{"compound": "Ni2Te3O8(100) surface", "space_group": "C2/c", "system": "terminated by a half-occupied layer of O, with a half-occupied layer of Te, a half-occupied layer of O and O beneath, from the bulk band edges", "method": "r2SCAN+U", "CBM depth below vacuum [eV]": 2.31}